Calculated properties

formula  symmetry  functional  calculated electronic band gap Eg with SOC included [eV]
monoclinic Ni2Te3Se  C2/m  HSE06  0.00
orthorhombic PtRh6Mo2  Fmmm  r2SCAN  0.00
tetragonal AlTiHf2N  P4/mmm  r2SCAN  0.00
TlCuAsSe3  P21/m  r²SCAN+rVV10  0.00
hexagonal SnGaV4N2  P-6m2  r2SCAN  0.00
tetragonal AlIr2ScLa  I-4m2  r2SCAN  0.00
monoclinic Ir2RuLa6  P2_1/c  r2SCAN  0.00
cubic AuPt4Ca  F-43m  r2SCAN  0.00
monoclinic Bi3Ca8Sb3  C2  r²SCAN+rVV10  0.00
monoclinic PdNi3Hf3As4  Pm  HSE06  0.00
monoclinic CeTlK2S4  P2/m  r²SCAN+rVV10  0.00
orthorhombic CmBS3  Pna2_1  r2SCAN  2.34
hexagonal TaAgS2  P6_3/mmc  HSE06  0.00
rhombohedral Bi2Au4CaBa  R-3m  r²SCAN+rVV10  0.00
monoclinic Fr5Sb2Br12  C2/m  r²SCAN+rVV10  0.00
La2IrCuGe4  Amm2  r2SCAN  0.00